First-principles data

formula & symmetry & system & functional & remark & result \\
\hline
gallium(III) phosphide (GaP) & - & interstitial H atom, charge +1 & DFT (PBEsol) & rough, as an atom is too loosely held to be harmonic & stretching force constant between H and P (the nearest P) 16.3 eV/Å²; stretching force constant between H and Ga (the nearest Ga) 1.1 eV/Å²; stretching force constant between H and Ga (the 2nd to 4th nearest Ga) 0.2 eV/Å²; stretching force constant between H and P (the 2nd to 4th nearest P) 0.4 eV/Å² \\
reaction IrCp(CO)2* → IrCp(CO)* + CO* on Si-terminated IrSi(011) (axes b < a < c) & - & - & optB88-vdW//rev-vdW-DF2 & this method puts whole depositions too far uphill & reaction energy (each species adsorbed separately) -0.39 eV \\
L12 TaIr3 & Pm-3m & - & RPBE & not checked against measurements & Fermi surface area summed over both spins 22.5 Å⁻²; mean Fermi velocity 7.40 ×10⁵ m/s; density of states at the Fermi level 0.317 states/(eV atom) \\
O-deficient site (V_O) with added S close to the a-Al2O3/a-InGaZnO4 interface & - & 0.4 Å into the amorphous Al2O3 from interface 2 & hybrid DFT (HSE06) & one site in one model; its depth differs with its charge & net spin moment (charge state +4) 0.00 μB; length of the S atom's shortest bond, to O (charge state +4) 1.603 Å; intrinsic atomic orbital (IAO) charge of the S atom (charge state +4) 0.96 e \\
wz-AlN with a cation-site Er concentration of 16.7% & - & stress-free, one quasi-random Al40Er8N48 cell, single domain & hybrid DFT (HSE06) & the same calculation in r2SCAN+rVV10 missed its lab check & piezoelectric constant d33 9.6 pm/V; piezoelectric constant d31 -4.1 pm/V; piezoelectric constant d15 -3.5 pm/V; piezoelectric constant d33,f of a clamped film (along c) 6.27 pm/V \\
reaction of aqueous OH⁻ with Si(SiH3)3-F (a cluster model of Si after halogen etching) that breaks the Si-F bond & - & 6 further explicit waters, etchant at 1 mol/L, associative path & LC-ωPBE-D3(BJ)/SMD//B3LYP-D4 & this method missed its lab check; rough, as its top isn't a saddle & Gibbs energy barrier at 25 °C (largest rise from the reactants or any minimum reached first) 23.0 kJ/mol; log10 of the Eyring rate per bond in s⁻¹ (25 °C, 1 mol/L of etchant) 8.8 \\
clean Cu(111) surface after uptake of 1.5 H atoms/nm² & - & removal of one surface atom as CuH(g), 0.66 nm² cell & rev-vdW-DF2//r²SCAN+rVV10 & not checked against measurements; an upper bound & removal energy (at the easiest site found, with any ligands taken from the surface) 3.99 eV \\
the gas-phase dissociative ionization e⁻ + TaEtCl4 → TaEtCl3 + Cl⁺ + 2 e⁻ & - & - & PBE0-D3(BJ)//ωB97X-D3(BJ) & not checked against measurements & thermochemical threshold energy at 0 K 16.83 eV \\
an O vacancy in amorphous InGaZnO4 of low density (5.24 g/cm³) & - & 168-atom sample no. 4 & HISS + transition-state theory with r²SCAN prefactors & a learned potential made the glass; not checked against measurements & log10 of the defect's diffusivity in cm²/s (charge +2, at 100 °C) -28.3; log10 of the defect's diffusivity in cm²/s (charge +2, at 200 °C) -22.8; log10 of the defect's diffusivity in cm²/s (charge +2, at 300 °C) -19.2; log10 of the defect's diffusivity in cm²/s (charge +2, at 400 °C) -16.7 \\
adsorbate-free wurtzite ZnO(10-10) & - & reaction ZnCl2(PEt3)* + PEt3(g) → ZnCl2(PEt3)2* at a top Zn atom (originally bonded to 3 O), 1.34 nm² cell & HSE06-D3(BJ)//r²SCAN+rVV10 & not checked against measurements; a state may be metastable & reaction energy of the ligand's uptake -1.42 eV \\
the reaction H2* + O* → OH* + H* on Si-terminated tetragonal MoSi2(112) & - & - & optB88-vdW//rev-vdW-DF2 & not checked against measurements & reaction energy (each species adsorbed separately) -0.84 eV \\
gaseous Sr(OH)⁺ & - & singlet, cation of: hydroxostrontium & ωB97X-D3(BJ) & - & harmonic wavenumber (mode 1 of 4 in ascending order) 473 cm-1; harmonic wavenumber (mode 2 of 4 in ascending order) 483 cm-1; harmonic wavenumber (mode 3 of 4 in ascending order) 633 cm-1; harmonic wavenumber (mode 4 of 4 in ascending order) 3965 cm-1 \\
regular network Al-O bond near the interface of a-InGaZn4O7 with an a-Al2O3 overlayer & - & 2.9 Å into the amorphous Al2O3 from interface 1, total charge 0, reaction: Al-O + H2 → Al-H + H-O & RPBE & one path at one site in one model; not checked against measurements & reverse barrier 0.15 eV \\
electron-attachment-induced fragmentation of vapor-phase NbOBr3 into NbBr3⁻ and neutral O & - & - & r²SCAN-D4//ωB97X-D3(BJ) & not checked against measurements & thermochemical threshold energy at 0 K 5.46 eV \\
Ir(CH2CHCH2)3* → Ir(CH2CHCH2)2* + CH2CHCH2* on Ir(211) & - & - & rev-vdW-DF2 & this method puts whole depositions too far uphill & reaction energy (each species adsorbed separately) -1.44 eV \\
rock-salt TiC & Fm-3m & - & DFT (PBEsol) & not checked against measurements & squared Drude plasma energy 12.9 eV² \\
methylated amorphous SiO2 (a model of SiOCH), with 2.8 Si-CH3 and 1.4 OH per nm² & - & reaction O-H* + Ru(EtCp)2 → O-Ru(EtCp)* + EtCpH (Ru(EtCp)2 = bis(ethylcyclopentadienyl)ruthenium) at a full inhibitor layer of butyltrihydroxysilane (bound by Si(nBu)(OH)3 → SiC4H11O3* + H*; 2.8 per nm²), 1.45 nm² cell & HSE06-D3(BJ)//r²SCAN+rVV10 & not checked against measurements; one patch of a glass that a learned potential made; the slab may have a lower form & reaction energy (from the separated reactants to the adsorbed products) 2.01 eV; reaction energy (from the separated reactants to the separated products) 2.84 eV \\
alpha-aluminium oxide & R-3c, No. 167 & Co substitutional on Al, in its lowest form at each charge & DFT (r2SCAN) & the supercell may bias an open shell's anisotropy; not checked against measurements & slope of the formation energy with tensile biaxial strain in the (001) plane (charge -1, Fermi level at the valence band top) -237 meV/%; slope of the formation energy with tensile strain under uniaxial stress along [100] (charge -1, Fermi level at the valence band top) -84 meV/% \\
MnP-type nickel monosilicide & - & vacancy-assisted diffusion of substitutional Al on Ni sites, path: the lowest for long-range travel along one line & RPBE & a rival form or path lies close; not checked against measurements & lowest principal value of the saddle's elastic dipole less the ground state's orientation average (positive if it expands the crystal) 0.0 eV; middle principal value of the saddle's elastic dipole less the ground state's orientation average (positive if it expands the crystal) 7.1 eV; highest principal value of the saddle's elastic dipole less the ground state's orientation average (positive if it expands the crystal) 14.4 eV \\
Ga2O3 (amorphous) & - & O atom (neighbours Ga at 1.86 Å (which has 5 O), Ga at 1.89 Å (4 O), Ga at 1.89 Å (4 O)), defect-free, quenched sample 3, 1 eV broadening, energy scale calibrated to ZnO's measured peak & r²SCAN with a full core hole & such values missed their lab check; a learned potential made the glass & onset of the O K-edge absorption (where the cross-section reaches 0.25 Mb) 533.37 eV; centroid of the O K-edge absorption (over 528 to 548 eV) 538.83 eV; peak energy of the O K-edge absorption (1st of 2 peaks) 534.9 eV; peak energy of the O K-edge absorption (2nd of 2 peaks) 537.8 eV \\
Al(CH2CHCH2)(CH3)2* dissociation into Al(CH3)2* and CH2CHCH2* on the Al/Ir-terminated IrAl(110) surface & - & - & harmonic transition-state theory on r²SCAN+rVV10//rev-vdW-DF2 & the same calculation in rev-vdW-DF2 missed its lab check on barriers & log10 of the forward rate constant in s⁻¹ (200 °C) 9.1; log10 of the forward rate constant in s⁻¹ (300 °C) 9.8; log10 of the forward rate constant in s⁻¹ (400 °C) 10.3; log10 of the backward rate constant in s⁻¹ (300 °C, per site at unit coverages) 5.9; log10 of the reaction probability per collision from the gas (300 °C) 0.0 \\
Ruddlesden-Popper Sr4Ti3O10 with 1 Zr for Ti in 2 formula units & - & stress-free, space group C2/m & DFT (PBEsol) & not checked against measurements & calculated band gap 1.92 eV \\
gas-phase dissociative ionization e⁻ + CuCl(PMe3) → Cu(PMe3) + Cl⁺ + 2 e⁻ & - & - & r²SCAN-D4//ωB97X-D3(BJ) & not checked against measurements & thermochemical threshold energy at 0 K 18.23 eV \\
amorphous InGaZnO_x (In/Ga/Zn molar ratio 3/1/1) & - & O atom (bonded to 3 In and 1 Ga; 3.62 Å from the defect) at an O vacancy (charge +2; the missing O was bonded to 2 In and 2 Zn; nearest metals In at 2.0 Å, Zn at 2.3 Å, Zn at 2.3 Å, In at 3.0 Å and Zn at 3.4 Å) & DFT (r2SCAN) & not checked against measurements; a learned potential made the glass; includes a lasting rearrangement of the glass; without the cell's charged background, about 0.2 eV higher per unit of positive charge; with the core hole its sign may differ & initial-state O 1s binding-energy shift (relative to its element's mean in the defect-free film) 0.44 eV; initial-state O 1s binding-energy shift (relative to the same atom without the defect) -0.12 eV \\
gaseous SiH4 & - & name: silane & PBE0-D3(BJ)//ωB97X-D3(BJ) & - & vertical ionization energy 12.42 eV \\
dimerized Si(100)-(2×1) slab with one Si–NH2 and one Si–H bond per dimer (all Si–NH2 on the same side of the row) & - & band of the symmetric Mo-O stretch of O bonded to Mo (one mode per cell) at the reacting site after the step N-H* + MoO2Cl2 → N-MoO2Cl* + HCl, 1.2 nm² cell & rev-vdW-DF2 & the product may have lower forms & mean length of the stretching bonds 1.706 Å \\
bare Rh(111) & - & C atom (in C4MoO4; bonded to O and Mo, and to 3 Rh of the surface) of reacted Mo(CO)6 (split into C4MoO4 (on Rh) and 2 × CO (on Rh)), coverage 1.01 per nm² & r²SCAN on r²SCAN+rVV10 geometries & other products may be lower & Bader charge of C (ground state) 0.65 e; Bader charge of C (with the core hole, counting its charge) -0.08 e; adsorbate's gain of Bader electrons with the core hole (which overstates the charge transfer) 1.22 \\
rutile-phase TiO2 containing 2 Al in place of Ti and 1 vacant O site per 16 formula units & - & lowest arrangement found, (100) film at -1% biaxial strain, space group Cm, the ideal rutile cell's axes, single domain at 0 K and fixed strain & r²SCAN+rVV10 with PBEsol's Born charges and ε∞ & this method missed its lab check; the rutile cell can't hold a distortion that may lower it; undoped rutile TiO2 comes out much too soft & lowest principal static permittivity 56.9; middle principal static permittivity 106; highest principal static permittivity 259 \\
the Σ41 (540)[001] symmetric tilt grain boundary in CsCl-type RuAl & - & - & DFT (r2SCAN) & not checked against measurements; a lower structure may exist; may depend on the cell's size & work of separation 3.70 J/m² \\
orthorhombic Rh2Si(101) surface & Pnma, No. 62 & outer planes as cut: Si/Si/Rh/Rh at depths of 0.0/1.0/1.3/1.5 Å, axes: 5.5 × 3.9 × 7.4 Å & RPBE//rev-vdW-DF2 & not checked against measurements & work function 4.59 eV \\
initially bare monoclinic HfO2(-111), after replacing 0.8 O per nm² by 2 F each & - & 1.31 nm² cell & RPBE//r²SCAN+rVV10 & - & shift of the vacuum level from the unmodified surface (against the potential deep in the slab) 0.06 eV \\
silicon at the coincidence-lattice interface between Ru(0001) and the O-terminated (0001) face of α-quartz SiO2 & - & one solute atom per 0.82 nm², matched at 13:4 surface cells, rotated by 13.9°, SiO2 strained by -0.9% and -0.9% & DFT (r2SCAN) & not checked against measurements; an idealized interface, with no sites tried inside the SiO2; a lower, rearranged form isn't counted; the fracture surfaces are metastable; the bare oxygen-rich face may have a lower form & free-surface segregation energy from a substitutional site in bulk Ru (negative if bound) (solute on the Ru fracture surface) -1.16 eV \\